CdNb2O6 [#60] by r²SCAN+rVV10 → density 5.90 g/cm³, energy above competing phases -46 meV/atom, cohesive energy 6.20 eV/atom [experimental value: density 5.93 g/cm³ (single crystal, 290 K)]
Cu16Mg8PtGe7Te32 [#121] by r²SCAN+rVV10 → density 5.57 g/cm³, energy above competing phases 67 meV/atom, cohesive energy 3.35 eV/atom
Sr4HfO6 [#167] by r2SCAN meta-GGA → density 6.02 g/cm³, energy above competing phases 66 meV/atom, cohesive energy 6.00 eV/atom
Sc4C2As [R-3m] by r2SCAN meta-GGA → density 3.87 g/cm³, energy above competing phases 131 meV/atom, cohesive energy 5.70 eV/atom, states at Fermi level 0.27 per eV per atom
Zr4CoCu [#124] by r2SCAN meta-GGA → density 7.21 g/cm³, energy above competing phases 29 meV/atom, cohesive energy 5.37 eV/atom, states at Fermi level 0.96 per eV per atom
Cr47FeC48 [#189] by r2SCAN meta-GGA → density 6.51 g/cm³, energy above competing phases 97 meV/atom, cohesive energy 5.47 eV/atom, states at Fermi level 0.29 per eV per atom
CrAs [#194] by r²SCAN+rVV10 → density 6.38 g/cm³, cohesive energy 3.81 eV/atom, states at Fermi level 0.316 per eV per atom [experimental value: CrAs (B31 (MnP type), Pnma): density 6.81 g/cm³]
ZrS3 [#11] by vdW-DF3-opt2 → density 3.78 g/cm³, energy above competing phases -108 meV/atom [experimental value: density 3.66 g/cm³ (monoclinic, 298 K)]
V2Al5Ge5 [#63] by r2SCAN meta-GGA → density 5.07 g/cm³, energy above competing phases 60 meV/atom, cohesive energy 4.04 eV/atom, states at Fermi level 0.29 per eV per atom
CaMg3GeN4 [Cm] by r2SCAN meta-GGA → density 3.49 g/cm³, energy above competing phases 47 meV/atom, cohesive energy 4.22 eV/atom
Ba2CdSe3 [#62] by r²SCAN+rVV10 → density 5.55 g/cm³, energy above competing phases -29 meV/atom, cohesive energy 4.17 eV/atom
CsAs2Te4 [#1] by r2SCAN meta-GGA → density 4.70 g/cm³, energy above competing phases 43 meV/atom, cohesive energy 2.51 eV/atom